Computed values

Task: estimate the optB88-vdW//rev-vdW-DF2 result for the dissociation of adsorbed Al(CH3)2Cl into adsorbed Al(CH3)2 and Cl on CH3-precovered Al/Ni-terminated NiAl(110) (7.5 CH3/nm²) (surface cell area 0.94 nm²) (remark: the same calculation in rev-vdW-DF2 missed its lab check on clean surfaces' barriers; the layer has a lower arrangement that the search missed; the barrier may be far too high, as the path may not begin at the reactant's lowest pose; the layer rearranges into a higher form than its reference, and a lower one may exist; it binds differently on the clean surface).
Answer: transition-state destabilization relative to the clean surface, both energies referenced to the gas (positive = less stable) 1.13 eV

Task: estimate the DD-RSH-CAM result for the Mn_Al defect in rhombohedral AlF3 (remark: this charge state isn't settled).
Answer: Mn–F nearest-neighbour bond length for charge +4 1.69 Å, distance of the Mn atom from the lattice site, charge +4 0.20 Å, Mn–F nearest-neighbour bond length for charge +2 1.76 Å, distance of the Mn atom from the lattice site, charge +2 0.01 Å, Mn–F nearest-neighbour bond length for charge +1 1.76 Å and distance of the Mn atom from the lattice site, charge +1 0.00 Å

Task: estimate the G0W0 from r2SCAN + r2SCAN relaxation energies result for the Pt_In defect in Al3As4In [P-43m] (chemically ordered alloy) (remark: spin-orbit coupling matters here, and is left out; less sure for a partly filled d or f shell; a charge may not be stable; not converged with the cell's size; not checked against measurements).
Answer: (2-/3-) thermodynamic transition level above the valence band edge 2.19 eV

Q: What does rev-vdW-DF2 give for S on Sb's site in free-standing monolayer antimonene (buckled honeycomb)?
A: The charge state with the lowest formation energy at midgap E_F is 0.00 e.